First-principles data

formula & symmetry & theory & net spin moment [μ_B/atom] \\
\hline
ordered Sb2Se0.75S2.25 & P-1 & HSE06+D3 & 0.00 \\